crystal, symmetry, theory, average Bader volume per Sr atom [Å3], average Bader volume per Cu atom [Å3], average Bader volume per Ga atom [Å3]
Ga3CuSr4, "Pmm2, #25", DFT (r2SCAN), 23.9, 33.4, 38.3